First-principles data

## Rh3Te2 (space group Cmcm)
PET-OMat-S (machine-learned potential) results
E_form: -0.27 eV atom⁻¹

## LaYO3 (space group P-3m1), substitutional P on the O site (next to 4 Y), 1/18 substitution
MACE-MPA-0 (machine-learned potential) results
ΔE_sub: 6.02 eV

## GaAl3P2Sb2 (space group P-4m2), substitutional S on the P site, 1/8 substitution
GGA-PBE results
a-axis lattice constant: 4.182 Å
unit cell dimension c: 11.48 Å
mean dopant–neighbour distance over the 4 closest atoms: 2.491 Å
relative change in mean atomic volume: 0.006 %

## Hf3Se5S, free-standing 2D crystal
GGA-PBEsol results
EA: 5.06 eV